Calculated properties

At the DFT (r2SCAN) level, Ba2Lu2O5 (C2/m) shows a volume of 18 Å³/atom.